DFT results

Formula & Symmetry & System & Functional & Remark & Electron band mass [m_0] \\
\hline
Hf$_3$S$_5$Te & R3 & atomically thin sheet, 2 layers & PBE+D3(BJ) & - & 0.40 \\
AlInB$_2$O$_6$ & R$\bar{3}$ & - & LAK & - & 0.61 \\
ordered Mg$_{0.5}$Zn$_{0.5}$F$_2$ & P$\bar{4}$2$_1$m & - & GLLB-SC & - & 0.63 \\
Mg3SeO6 & R-3 & - & PBEsol & - & 0.50 \\
Ba2SrCaTi4O12 & I4/mmm & - & r2SCAN & - & 0.62 \\
Rb2KAuO & P4/mmm & - & PBE & doubtful: the gap is so narrow that the bands may be inverted & 0.32 \\
Ag4Ga4S6TeSe & P1 & - & PBE & - & 0.11 \\
Sn3Ge3N8 & P-6 & - & r2SCAN & - & 0.18 \\
Sc3AlInN5 & Imm2 & - & LDA & - & 0.32 \\
Hf2ZrSnO8 & I-42m & - & r2SCAN & - & 0.93 \\
Bi$_3$SbSeS$_2$Te$_3$ & Cm & - & PBE+D3(BJ) & - & 0.15 \\
CdSnIBr$_3$ & Cm & - & rev-vdW-DF2 & - & 0.54 \\
ScBSO2 & Cc & - & PBE & - & 1.60 \\
Cs$_{12}$O$_2$Br$_5$Cl$_3$ & R32 & - & r2SCAN & - & 0.40 \\
SnPBr & Cm & - & PBEsol & - & 0.32 \\
YScTa2O8 & P2 & - & PBE & doubtful & 1.82 \\
MgZn3O4 & Pm & - & PBEsol & - & 0.20 \\
Si3Ge3N8 & R-3m & - & LDA & - & 0.37 \\
BiSbScFeO$_6$ & R3 & - & SCAN & doubtful & 3.33 \\
RbBSe$_3$ & P2$_1$/c & - & PBEsol & - & 0.89 \\
BaSrF$_2$Cl$_2$ & Imma & - & PBEsol & - & 0.58 \\
AgBiPCl & R3m & - & r2SCAN+D4 & doubtful & 0.28 \\
Mg3S2Te & P31m & - & PBEsol & - & 0.24 \\
In$_6$Se$_5$S & Cm & atomically thin sheet, 2 layers & PBE+D3 & - & 0.16 \\